| Compound | Case | Theory | Mean distance from Si to 2 O neighbours (for the defect's Si) [Å] |
|---|---|---|---|
| baddeleyite-type hafnium oxide | In-Si pair (In(Hf)–Si(Hf)), defect charge -1, C1 point symmetry | HSE06 at r²SCAN's lattice | 1.646 |